Calculated properties

Compound, Space group, Theory, Remark, Result
Pd3Rb2S4, No. 69, r2SCAN + spin-orbit coupling, "The undoped crystal's own electrons and holes change the coefficient by 10 μV/K or more up to 10¹⁸ per cm³ at 900 K, and the second set's often at heavier doping and lower temperature too. Those values hang on the gap, and on giving electrons and holes the same relaxation time. r2SCAN usually makes a gap too narrow. HSE06 gives these bands a gap of 2.20 eV", undoped electrical conductivity over relaxation time at 900 K 0.0037 ×10¹⁸ per Ω m s
Al2Ge4Sr3, No. 12, HSE06 + spin-orbit coupling, -, intrinsic electrical conductivity in the most conductive direction divided by the relaxation time at 300 K 4.7 ×10¹⁸ per Ω m s; intrinsic electrical conductivity in the most conductive direction divided by the relaxation time at 600 K 7.6 ×10¹⁸ per Ω m s; intrinsic electrical conductivity in the most conductive direction divided by the relaxation time at 900 K 12 ×10¹⁸ per Ω m s; undoped electrical conductivity over relaxation time along the second principal axis at 300 K 3.2 ×10¹⁸ per Ω m s; undoped electrical conductivity over relaxation time along the second principal axis at 600 K 5.6 ×10¹⁸ per Ω m s; undoped electrical conductivity over relaxation time along the second principal axis at 900 K 8.6 ×10¹⁸ per Ω m s